Simulation summary

| compound | space group | functional | result |
|---|---|---|---|
| Ti2PdAu | P4/mmm | r2SCAN | Ti-3d N(E_F) per eV per Ti atom 1.05; Pd-4d N(E_F) per eV per Pd atom 0.37; Au-5d N(E_F) per eV per Au atom 0.18 |
| PdAu8Sn2 | Immm | r2SCAN | Pd-4d N(E_F) per eV per Pd atom 0.34; Au-5d N(E_F) per eV per Au atom 0.11; Sn-5s N(E_F) per eV per Sn atom 0.10; Sn-5p N(E_F) per eV per Sn atom 0.48 |
| Ti2CoAg | P4/mmm | r2SCAN | Ti-3d N(E_F) per eV per Ti atom 1.21; Co-3d N(E_F) per eV per Co atom 0.28; Ag-4d N(E_F) per eV per Ag atom 0.067 |
| GdRh | Pm-3m | r2SCAN | Gd-5d N(E_F) per eV per Gd atom 0.27; Gd-4f N(E_F) per eV per Gd atom 0.009; Rh-4d N(E_F) per eV per Rh atom 0.41 |